According to DFT-r2SCAN, a (11-20) slab of Pd-Au-In-Sn compound Pd3Au2In2Sn (space group R3m, #160) (6.6 Å film) (remark: doubtful: it includes the strain energy of another functional's geometry) has a surface energy of 0.9 J/m². According to DFT-HSE06, a (0 0 1) slab of Mg-Pd-Ga compound Mg3Pd3Ga2 (space group Cmcm, #63) (13.1 Å film) (remark: doubtful: it includes the strain energy of another functional's geometry) has a surface energy of 1.0 J/m². According to WC, a (1 0 0) slab of V-Mo compound VMo4 (space group C2/m, #12) (6.3 Å film) (remark: doubtful: it includes the strain energy of another functional's geometry) has a surface energy of 3.2 J/m². At the PET-OMat-S (machine-learned potential) level, a (1 0 0) slab of Sc-Pt-In compound Sc2Pt2In (space group P4/mbm, #127) (11.3 Å film) shows a surface energy of 1.3 J/m². According to HISS, the (001) surface of LaCoBC (space group P4/nmm) (7.7 Å film) (remark: doubtful: it includes the strain energy of another functional's geometry) has a surface energy of 0.2 J/m². According to DFT (LDA), a (0 1 0) slab of silver tin selenide Ag2SnSe3 (space group Fdd2, #43) (19.2 Å film) (remark: doubtful: it includes the strain energy of another functional's geometry) has a surface energy of 0.4 J/m². According to DFT-r2SCAN, a (1 0 0) slab of ytterbium copper antimonide YbCuSb2 (space group P4/nmm, #129) (12.9 Å film) (remark: doubtful) has a surface energy of 0.8 J/m². According to MACE-MPA-0 (machine-learned potential), the (11-20) surface of Al2B3P4As (space group R3m) (3.5 Å film) has a surface energy of 0.5 J/m². At the BLYP level, a (0001) slab of Rh-Cu compound RhCu2 (space group P-3m1, #164) (18.8 Å film) (remark: doubtful: it includes the strain energy of another functional's geometry) shows a surface energy of 1.0 J/m². According to MACE-MPA-0 (machine-learned potential), a (0 1 0) slab of Ta-W-Mo compound TaW5Mo (space group Fmm2, #42) (11.2 Å film) has a surface energy of 3.1 J/m². At the HSE03 level, a (1 0 0) slab of Ba-Ca-Pt compound BaCaPt (space group P4/nmm, #129) (4.7 Å film) (remark: doubtful: it includes the strain energy of another functional's geometry) shows a surface energy of 0.3 J/m². According to HSEsol+SOC, a (1 1 0) slab of indium bismuth oxide In2BiO5 (space group C2/c, #15) (10.0 Å film) (remark: doubtful: it includes the strain energy of another functional's geometry) has a surface energy of 0.9 J/m². At the DFT-r2SCAN level, a (10-10) slab of barium rhodium antimonide BaRh2Sb (space group R-3m, #166) (7.8 Å film) shows a surface energy of 1.1 J/m². At the DFT-PBEsol level, the (100) surface of Hg2SeTe (space group P-4m2) (11.2 Å film) shows a surface energy of 0.2 J/m². At the DFT-r2SCAN level, anatase hafnium oxide(1 1 0) surface (4.2 Å film) shows a surface energy of 2.1 J/m². At the DFT-PBEsol level, LuTlPo2(11-20) surface (space group R-3m, #166) (8.8 Å film) shows a surface energy of 0.4 J/m². At the WC level, Mg2Zn3S3Te2(11-20) surface (space group R3m, #160) (8.2 Å film) (remark: doubtful: it includes the strain energy of another functional's geometry) shows a surface energy of 0.4 J/m². According to rMS-RPBEl, PtSbAs(0 0 1) surface (space group P213, #198) (6.2 Å film) (remark: doubtful: it includes the strain energy of another functional's geometry) has a surface energy of 0.8 J/m². According to DFT-HSE06, a (0 0 1) slab of Ta-Au compound Ta3Au2 (space group I4/mmm, #139) (7.6 Å film) (remark: doubtful: it includes the strain energy of another functional's geometry) has a surface energy of 1.9 J/m². According to SOGGA, a (10-10) slab of Y-Co-Ga compound YCoGa (space group P-62m, #189) (11.9 Å film) (remark: doubtful: it includes the strain energy of another functional's geometry) has a surface energy of 1.8 J/m². At the rev-vdW-DF2 level, a (1 0 0) slab of Mg-Rh-Ag compound Mg6RhAg (space group I4/mmm, #139) (6.8 Å film) (remark: doubtful: it includes the strain energy of another functional's geometry) shows a surface energy of 0.9 J/m². According to DFT-PBEsol, the (100) surface of W2B3 (space group Imm2) (9.1 Å film) has a surface energy of 3.7 J/m². According to MS-PBEl, a (1 0 0) slab of indium gallium phosphide In3GaP4 (space group I-42m, #121) (5.8 Å film) (remark: doubtful: it includes the strain energy of another functional's geometry) has a surface energy of 0.8 J/m². At the DFT-HSE06 level, a (10-10) slab of Fe-Ir-Ga compound FeIrGa (space group P-62m, #189) (16.4 Å film) (remark: doubtful: it includes the strain energy of another functional's geometry) shows a surface energy of 2.0 J/m². According to DFT-r2SCAN, a (0 1 0) slab of Ti-Ni-Cu-Al compound TiNi2CuAl2 (space group Amm2, #38) (6.3 Å film) has a surface energy of 1.6 J/m². At the PET-OMAD-S (machine-learned potential) level, the (100) surface of Zn5SSe2Te2 (space group I-4m2) (8.2 Å film) shows a surface energy of 0.3 J/m². At the PET-OMat-S (machine-learned potential) level, the (100) surface of Nb2S (space group C2/m) (13.6 Å film) shows a surface energy of 0.9 J/m². At the DFT (LDA) level, chromium disilicide(0 1 0) surface (space group Fddd, #70) (9.5 Å film) (remark: doubtful: it includes the strain energy of another functional's geometry) shows a surface energy of 2.5 J/m². According to MEAM (force field), a (1 0 0) slab of Mn-Fe compound MnFe3 (space group I4/mmm, #139) (5.1 Å film) has a surface energy of 2.2 J/m². At the MACE-MPA-0 (machine-learned potential) level, the (110) surface of CaCuAs (space group I41md) (7.2 Å film) shows a surface energy of 0.8 J/m². According to LDA (VWN), L21 ZrNi2Ga(1 1 0) surface (6.4 Å film) (remark: doubtful: it includes the strain energy of another functional's geometry) has a surface energy of 1.9 J/m². According to AM05, the (110) surface of V5RhPt4 (space group P4/mmm) (7.6 Å film) (remark: doubtful: it includes the strain energy of another functional's geometry) has a surface energy of 3.2 J/m².